First-principles data

* bis(N,N'-diisopropylacetamidinato)magnesium adsorbed on α-cristobalite SiO2(101) with 4.9 single silanols per nm², coverage 0.61 per nm², reacted: MgC16H36N4 (with H2 from the surface, on O), 2 Mg-N bonds opened: HSE06-D3//r2SCAN+rVV10 (remark: the same calculation in r2SCAN+rVV10 missed its lab check; other products may be lower) reactive adsorption energy from the gas (negative if exothermic) -3.64 eV
* HfF4 on a Si(100)-(2×1) slab whose dimer atoms each carry one Cl, coverage 0.85 per nm², reacted: HfF4Cl (with Cl from the surface, on Si): RPBE-D3//r2SCAN+rVV10 (remark: not checked against measurements; other products may be lower) reactive adsorption energy from the gas (negative if exothermic) -0.16 eV